## bare Al(111), surface Al atom (bonded to 6 Al, and to Cl of the adsorbate; 0.3 Å above the adsorbate-free surface's top heavy atom) beside intact adsorbed HfCl4, coverage 0.91 per nm²
r2SCAN+rVV10 results
shortest bond length Al-Al: 2.82 Å
longest bond length Al-Al: 2.87 Å
bond length Al-Cl (to the adsorbate): 2.36 Å